MACE-MPA-0 (machine-learned potential) predicts that Ge2SbGaTe4Se (P3m1) (remark: doubtful: it includes the strain energy of another functional's geometry) has a formation energy referenced to the P3m1 phases of Ge2SbGaTe5 and Ge2SbGaSe5 of 8.911 meV atom⁻¹.